{"formula": "copper magnesium manganese oxide (CuMgMn3O8)", "sg": "#8", "xc": "r2SCAN+U and HSE06", "remark": "signs depend on the cell's orientation", "piezo constant e11 [C/m²]": 0.04, "piezo constant e12 [C/m²]": 0.37, "piezo constant e13 [C/m²]": 0.16, "piezo constant e15 [C/m²]": 0.09, "piezo constant e24 [C/m²]": -0.01, "piezo constant e26 [C/m²]": 0.17}